According to r²SCAN, H interstitial in an amorphous In-Ti mixed oxide (In:Ti = 5:1 by moles of metal) (S1 (155-atom structural model)) (remark: a learned potential made the glass; the activation energy is too high, to judge by measurements on In-Ga-Zn oxides) has a long-range E$_m$ from the lowest-energy site in the +1 charge state of 1.36 eV.

According to r²SCAN+rVV10, a loss peak (mostly the O-H stretch of OH bonded to Si) in the infrared difference spectrum (after less before, reacting groups only, field normal to the surface, 20 cm-1 line width) of the step O-H* + SiMe3(NC4H8) → O-SiMe2(NC4H8)* + CH4 on amorphous SiO2 with 4.1 OH per nm² (1.5 nm² cell) (remark: such values missed their lab check in r2SCAN+rVV10; one small patch, and a learned potential made the glass; the product may have lower forms) has a harmonic frequency ω of 3850 cm-1.